rock-salt InSe (space group Fm-3m) | HSE06+D3(BJ) (remark: doubtful: it includes the strain energy of another functional's geometry) | ΔE (vs. R3m phase) 87.88 meV per atom
cubic MgTe (magnesium telluride) (space group F-43m, no. 216) | r2SCAN+rVV10 | ΔE (vs. R3m phase) 0.15 meV per atom